Computed values

When hexagonal ZnSe (+2% equibiaxial strain in (0001), other strain components zero) is calculated with PBEsol, the computed direct gap Eg,dir is 1.171 eV. As measured, unstrained ZnSe (wurtzite, P63mc) has a band gap of 2.8 eV (300 K, direct).

We ran r2SCAN on Sr2HfGeO6 (Fm-3m) (remark: doubtful) and found that its hole eff. mass (directional harmonic avg.) is 1.160 m_e.

We ran PET-MAD-S 1.6 (machine-learned potential) on tetragonal HfO2 (biaxially strained by -2.4% in the (100) plane) and found that its energy difference ΔE with respect to the unstrained lattice is 13.08 meV/atom and its average in-plane stress (tensile positive) is -8.332 GPa.

We ran PBEsol on AuAg2Bi2 (Cmce) (at 0.5 GPa) and found that its computed band gap is 0.00 eV.

We ran PBE on a 2D sheet of GeSe (uniaxial ε = +2.25% along the shortest lattice translation) and found that its IP is 4.63 eV.

When MoReSe4 (P-6m2) is calculated with r2SCAN+rVV10 (remark: doubtful: it includes the strain energy of another functional's geometry), the formation energy is -0.44 eV/atom.

When Hf2Ti2AlN3 (P-3m1) is calculated with LDA (VWN), the average DOS within approximately ±0.4 eV of the Fermi level is 0.292 states/eV per atom.

When In2GaN3 (P3m1) is calculated with PET-MAD-S 1.6 (machine-learned potential), the cell volume per atom is 14.2 Å^3/atom.